With MACE-MPA-0 (machine-learned potential), we obtain for orthorhombic Fe5AlV2 in No. 21 (remark: doubtful: the cell and its end members may not have kept one structure) an enthalpy of mixing ΔH_mix from the I4/mmm end members VAl3 and VFe3 of -35.38 meV per atom.
Calculations on cubic RuCaBa2O6 in No. 225 with r2SCAN meta-GGA (remark: not the ground state) yield a bulk modulus B0 of 123 GPa.
With DFT (PBEsol), we obtain for trigonal CaSr2O3 in No. 164 a volume of 15.7 Å3/atom.
Calculations on Sc2Co3CuAu3 in Cm with DFT (PBEsol) yield a volume of 14.7 Å3/atom.
Calculations on an As atom occupying a Se lattice site in rhombohedral TaLi3SSe3 in No. 160 (substituted fraction x = 1/12) with HSE06 hybrid DFT yield a lattice parameter along the a axis of 8.764 angstrom, a c of 10.93 angstrom, an average nearest-neighbor distance at the 4-coordinate dopant site of 2.712 angstrom and a change in average atomic volume of 0.301 %.
Calculations on the (11-20) face of rhombohedral YLaPS in No. 160 (10.1 Å slab) with DFT-LDA yield a near-Fermi-level density of states (DOS, window half-width ≈ 0.2 eV) of 0.407 states/eV per atom.
Calculations on Ti substituting for Lu (site 2 of 2) in Lu2TaNbO8 in P2 (1 in 4) with r2SCAN meta-GGA yield a net magnetic moment of the simulation cell (spin only) of 1 μB and a maximum local spin moment of 0.678 μB.
With r2SCAN meta-GGA, we obtain for Ti2InN in R3m a volume of 14.3 Å3/atom.
With r2SCAN meta-GGA, we obtain for a neutral Ta vacancy in tetragonal AlPd6Ta in No. 123 (32 atoms per supercell, pure elements as reference) a formation energy of 2.78 eV.
Calculations on a Mn atom occupying a Co lattice site in tetragonal CoCaSi in No. 129 (substituted fraction x = 1/8) with DFT (PBEsol) yield a ΔE_sub of 0.64 eV.
Calculations on rhombohedral HgSbAs in No. 160 with TM yield a near-Fermi-level density of states (DOS, window half-width ≈ 0.2 eV) of 0.295 states/eV per atom and a mean Fermi speed of 7.831 10⁵ m/s.
With HSE06 hybrid DFT, we obtain for the (100) face of monoclinic Ni2Fe3Mn2 in No. 12 (14.8 Å slab) (remark: not the ground state) a computed band gap of 0.00 eV.